First-principles data

crystal	space group	system	functional	electronic density of states near the Fermi level (within about 0.4 eV) [states/eV per atom]
B20 NiSi	P213	-	mBEEF	0.337
lanthanum rhodium palladium silicide LaRhPdSi2	I-4m2	neutral native silicon interstitial (Si_i), 25-atom cell	DFT (r2SCAN)	0.507